Calculated properties

Task: estimate the hybrid DFT (HSE06) result for Cs3Ce2ThTe6 (C2/m).
Answer: calculated E_g 0.00 eV